a free-standing (110) film of 6 cation layers cut from tetragonal (P42/nmc) ZrO2, indexed on a 3.6 × 3.6 × 5.2 Å cell, bare
functional: r2SCAN on r2SCAN+rVV10 geometries
remark: not checked against measurements
bulk energy of the parent phase with respect to monoclinic P21/c bulk: 79.8 meV per cation

slab model of the orthorhombic Pca21 Hf0.5Zr0.5O2 (101) surface (free-standing, 8 cation layers), c-axis polarization, plane-by-plane Hf/Zr alternation, top and bottom each with 3 NH in place of O per 37 Å² cell
functional: LDA on r2SCAN+rVV10 geometries
remark: not checked against measurements
bulk energy of the parent phase with respect to monoclinic P21/c bulk: 43.3 meV per cation